Computed values

CsLiHgF6 (space group P312) by DFT (r2SCAN) → length of lattice vector a 5.418 angstrom, c lattice constant 6.601 angstrom
Cd3ZnS3Se (space group Cm), In substituting for Zn, 1 in 4 by DFT (r2SCAN) → length of lattice vector a 15.30 angstrom, unit-cell parameter b 4.165 angstrom, c lattice constant 7.162 angstrom, avg. dopant–NN distance (4 neighbors) 2.624 angstrom, per-atom volume change ΔV/V0 2.518 %